Calculations on ZrO$_{2}$:(Sc,H) in the polar Pca2₁ phase, 6.25% cation-site Sc and 3.12% anion-site H (stress-free, single Zr$_{30}$Sc$_{2}$O$_{62}$H$_{2}$ special quasirandom structure, collective polarization reversal through the Pbcm intermediate with oxygen crossing the cation planes) with r²SCAN+rVV10 yield a mean travel of the anions relative to the cations of 0.707 Å and an effective charge of an anion over its travel of -1.95 e.

With r²SCAN+rVV10, we obtain for polar orthorhombic (Pca21) Hf$_{0.5}$Zr$_{0.5}$O$_{2}$ with Sn on 6.25% of the cation sites (-2% biaxially strained (111) film, disorder represented by a single Hf$_{15}$Zr$_{15}$Sn$_{2}$O$_{64}$ SQS, concerted polarization flip via Pbcm as the oxygens pass between cations from one side of their plane to the other) a mean travel of the anions relative to the cations of 0.664 Å and an effective charge of an anion over its travel of -2.04 e.

Calculations on polar orthorhombic (Pca21) HfO$_{2}$ with Sn on 6.25% of the cation sites (Hf$_{30}$Sn$_{2}$O$_{64}$ SQS (one configuration), (001) film strained biaxially by -2%, collective polarization reversal with role reversal of polar and spacer layers) with r²SCAN+rVV10 yield a mean travel of the anions relative to the cations of 0.594 Å and an effective charge of an anion over its travel of -2.01 e.

With r²SCAN+rVV10, we obtain for wurtzite Zn$_{0.67}$Mg$_{0.33}$O with 4.17% Sr on the cation sublattice (σ = 0, Zn$_{30}$Mg$_{16}$Sr$_{2}$O$_{48}$ SQS (one configuration), homogeneous P reversal, wurtzite → h-BN-like → inverted wurtzite) a mean travel of the anions relative to the cations of 1.189 Å and an effective charge of an anion over its travel of -2.01 e.

Calculations on polar orthorhombic (Pca21) Hf0.25Zr0.75O2 with Gd on 6.25% of the cation sites and compensating vacancies on 1.56% of the O sites (stress-free, one quasi-random Zr23Hf7Gd2O63 cell, uniform polarization reversal with the polar and spacer layers swapping roles) with r²SCAN+rVV10 yield a mean travel of the anions relative to the cations of 0.528 Å and an effective charge of an anion over its travel of -1.96 e.

Calculations on polar o-ZrO$_{2}$ with 6.25% of the cations replaced by Ga and 1.56% of the O sites left vacant as compensation (+1% biaxially strained (001) film, disorder represented by a single Zr$_{30}$Ga$_{2}$O$_{63}$ SQS, concerted polarization flip via Pbcm as the oxygens pass between cations from one side of their plane to the other) with r²SCAN+rVV10 yield a mean travel of the anions relative to the cations of 0.778 Å and an effective charge of an anion over its travel of -2.03 e.

Calculations on polar o-HfO$_{2}$ co-doped on the cation sublattice with Y (3.12%) and P (3.12%) (unstressed, one Hf$_{30}$YPO$_{64}$ SQS, uniform polarization inversion, polar → tetragonal → reversed polar) with r²SCAN+rVV10 yield a mean travel of the anions relative to the cations of 0.508 Å and an effective charge of an anion over its travel of -1.92 e.

With r²SCAN+rVV10, we obtain for polar orthorhombic (Pca21) HfO2 with Y on 6.25% of the cation sites and compensating vacancies on 1.56% of the O sites ((001) film at -2% biaxial strain, one quasi-random Hf30Y2O63 cell, uniform polarization reversal with oxygen crossing the cation planes, through Pbcm) a mean travel of the anions relative to the cations of 0.697 Å and an effective charge of an anion over its travel of -1.98 e.